Simulation summary

According to the learned potential PET-OMat (on structures that it relaxed and DFT didn't), CrBO3 (Pnma) (ion: Li, by: interstitial) has an activation energy for interstitial lithium hopping from a machine-learning force field of 1.61 eV and a 3D migration barrier of interstitial Li (machine-learning potential) of 2.42 eV.